Simulation summary

PBEsol on r2SCAN geometries predicts that Rh on Cu's site in amorphous Cu50Zr50 (mean over sites) (remark: the same calculation in r2SCAN missed its lab check; a learned potential made the glass; some hops end in hardly any well; sites were chosen for an easy hop of the host's atom) has an Ea(vacancy hop) − Ea(Cu self-hop), from barrier difference minus vacancy binding of -0.10 eV.
r2SCAN gives C on Al's site next to F on O's site in α-Al2O3 [R-3c] (in its lowest form at each charge) (remark: not checked against measurements) a ΔV_rel (q = +1, EF = EV) of 0.1 Å^3 and a V_rel (q = +1, EF = CBM) of 8.0 Å^3.
LAK gives F on O's site in a stack of amorphous Ta2O5 between TiN(001) electrodes with 5.2 more O per nm² (2.0 Å from the outermost atomic plane of the electrode at interface 1, coordinated by 1 Ta and 1 Ti, 8.6×10¹³ cm⁻²) (remark: one site in one model) an electrons donated by the defect to the electrode (Bader) of 0.36 and a Bader effective charge of the F atom (negative = electrons gained) of -0.78 e.
r2SCAN+rVV10 gives a shorted capacitor of wurtzite Al0.67Sc0.33N (0001) between Al(111) electrodes (12 cation planes thick, ordered alloy with zigzag chains of the rarer cation, fcc Al strained to fit the film, abrupt single-domain model, planes counted from the interface that the polarization points away from) (remark: not checked against measurements; an electrode reconstructed) a plane-resolved DOS at E = EF in cation plane no. 1 of 0.030 per eV per cation, a plane-resolved DOS at E = EF in cation plane no. 2 of 0.0038 per eV per cation, a plane-resolved DOS at E = EF in cation plane no. 3 of 0.00053 per eV per cation, a plane-resolved DOS at E = EF in cation plane no. 4 of 9.7e-05 per eV per cation, a plane-resolved DOS at E = EF in cation plane no. 5 of 1.5e-05 per eV per cation and a plane-resolved DOS at E = EF in cation plane no. 6 of 3.8e-06 per eV per cation.